Calculated properties

Formula & Space group & Case & Method & Remark & Result \\
\hline
PdIn & P6/mmm & substitutional thallium on the indium site (Tl$_{\mathrm{In}}$) (site 2 of 2), 1 in 18 & HSE & - & near-Fermi-level density of states (DOS, window half-width ≈ 0.4 eV) 0.349 states/eV per atom \\
BaLaMn$_{2}$S$_{5}$ & P4/mmm & - & HSE & not the ground state & near-Fermi-level density of states (DOS, window half-width ≈ 0.4 eV) 0.128 states/eV per atom; DOS spin polarization near E$_{F}$ 97.88 %; maximum local spin moment 4.216 μ_B \\
Al2PAs & C2/m & neutral P vacancy, 32-atom cell & HSE & - & near-Fermi-level density of states (DOS, window half-width ≈ 0.4 eV) 0.107 states/eV per atom \\
LaPdBi$_{2}$ & C2/m & neutral interstitial lanthanum (La$_{\mathrm{i}}$), 32-atom cell & r²SCAN & - & near-Fermi-level density of states (DOS, window half-width ≈ 0.4 eV) 0.478 states/eV per atom \\